DFT results

crystal; case; method; remark; result
(0001)-oriented LaF3 surface; ligand transfer F* + SiHCl3 → Cl* + SiHFCl2, which hands Cl to a top La atom (originally bonded to 9 F), simulation cell with a 1.33 nm² cross-section parallel to the surface; transition-state theory on ωB97M-V//r2SCAN+rVV10; "r2SCAN+rVV10 missed its lab check on barriers; a higher saddle may lie on the way; other bonds change too"; "log10 of the rate constant of crossing the barrier in s⁻¹ (from the adsorbed state, 150 °C) 10.4; log10 of the rate constant of crossing the barrier in s⁻¹ (from the adsorbed state, 250 °C) 10.8; log10 of the rate constant of crossing the barrier in s⁻¹ (from the adsorbed state, 350 °C) 11.1"
H-terminated Si0.5Ge0.5(100)-(2×1) with one H per dimer atom; "etch step (*Si)GeH3 + *Ge-H → *Si + *Ge + GeH4(g) (GeH4 leaving, with a neighbour's H; once the site has reacted with 2 H2), Ge center with bond distances of 1.53, 1.53 and 1.54 Å to H and 2.40 Å to Si before reaction, 2.40 Å bond cleaved, 1.22 nm² simulation cell"; transition-state theory on HSE06-D3(BJ)//r2SCAN+rVV10; "r2SCAN+rVV10 missed its lab check on barriers; one random arrangement of the alloy"; "log10 of the rate constant of crossing the barrier in s⁻¹ (25 °C) -15.3; log10 of the rate constant of crossing the barrier in s⁻¹ (250 °C) -2.8; log10 of the rate constant of crossing the barrier in s⁻¹ (600 °C) 3.9"